Calculated properties

LDA run on Sn6SiC (space group P3m1) finished: mean density of states in a window of roughly ±0.2 eV centred on E_F = 0.283 states/eV per atom
LDA run on CuAsN2 (space group I-42d), same cell size and shape as CuPN2 finished: computed minimum direct band gap = 1.062 eV
PBEsol run on AgCu2I4 (space group P-42m), under biaxial strain of +1.2% in the (001) plane finished: volume per atom = 31 Å^3/atom
PBEsol run on Ba2SrCl6 (space group P-62m) finished: volume per atom = 27 Å^3/atom
r2SCAN+SOC run on α-TiAu finished: mean density of states in a window of roughly ±0.2 eV centred on E_F = 0.510 states/eV per atom
HSEsol run on alpha-VIr (space group Cmmm), -1.5% uniaxial strain along [100], other dimensions held finished: mean density of states in a window of roughly ±0.2 eV centred on E_F = 0.149 states/eV per atom, strain energy = 5.689 meV/atom, stress along the uniaxial loading direction (positive for tension) = -9.480 GPa
PBEsol run on TiO2(B) (space group C2/m), +1% uniaxial strain along [001] finished: computed VBM–CBM gap = 2.8 eV [experimental value: TiO2 (TiO2 (B), C2/m): band gap 3.0 eV (n-type)]
r2SCAN+SOC run on ScHf4Ti (space group Amm2) finished: mean density of states in a window of roughly ±0.4 eV centred on E_F = 0.835 states/eV per atom, mixing energy relative to ScTi5 and ScHf5 in the P-62m structure = 15.07 meV/atom
DD-RSH-CAM run on NaMg4Sb3 (space group R-3m) finished: computed minimum direct band gap = 1.423 eV
HSE06 run on MgZn4S4Se (space group R3m), under biaxial strain of +3% in the (0001) plane finished: computed VBM–CBM gap = 2.7 eV
MACE-MPA-0 (machine-learned potential) run on NiCrF6 (space group R-3), on the lattice of NiMoF6 (remark: without LO-TO splitting) finished: highest-frequency Γ mode without LO–TO splitting = 549 cm^-1
MACE-MPA-0 (machine-learned potential) run on CaGeN (space group P4/nmm), +2% axial strain in the [001] direction finished: strain energy = 4.141 meV/atom, stress along the uniaxial loading direction (positive for tension) = 4.024 GPa